Formula  Space group  Case  Method  Remark  Result
MoWCr$_{10}$  P$\bar{1}$, triclinic  -  PBEsol  -  average DOS within approximately ±0.4 eV of the Fermi level 0.779 states/eV per atom; shear modulus (VRH average) 122.9 GPa; polycrystalline Young's modulus (Hill) 321.7 GPa; ν (Hill average) 0.309; longitudinal acoustic velocity (polycrystalline average) 6.928 km/s; transverse sound velocity v$_{t}$ of the polycrystalline aggregate 3.642 km/s
CrNi$_{2}$Al$_{3}$  P4/mmm, tetragonal  +2% (001) biaxial strain, out-of-plane dimension fixed  r2SCAN  not the ground state  average DOS within approximately ±0.4 eV of the Fermi level 0.481 states/eV per atom; maximum local spin moment 2.850 μB; ΔE vs. the undeformed cell 9.859 meV per atom; average in-plane stress (σ$_{xx}$ + σ$_{yy}$)/2 (tensile > 0) 6.055 GPa